DFT results

crystal & symmetry & case & functional & remark & result \\
\hline
Cu2NiMn3O8 & R-3m & (01-12) surface, ending in half a plane of Cu over 2 O, from the bulk band edges & r²SCAN & - & electron affinity 4.58 eV \\
GaN (gallium nitride) & - & pair made of a gallium interstitial and substitutional cadmium on the gallium site (Ga$_\text{i}$–Cd$_\text{Ga}$) & r²SCAN & - & metastable transition level above valence band (+2/+1) 2.19 eV; metastable transition level above valence band (+1/0) 2.12 eV \\
SrCr$_{2}$(P$_{2}$O$_{7}$)$_{2}$(001) & P-1 & a half-occupied layer of SrCr termination above O & r²SCAN+U & - & outer atoms move out from slab middle (Sr) -0.45 Å; outer atoms move out from slab middle (Cr) -0.66 Å \\
TeSe2 & R-3m & Te vacancy, in the growth that favours it most & r²SCAN+rVV10 with HSE06 band edges & further charges may be stable & formation energy with Fermi level at valence band top (charge +2) 0.82 eV; formation energy with Fermi level at valence band top (charge 0) 1.22 eV; formation energy with Fermi level at valence band top (charge -1) 1.82 eV; formation energy with Fermi level at valence band top (charge -2) 2.02 eV; formation energy with Fermi level at valence band top (charge -4) 2.68 eV \\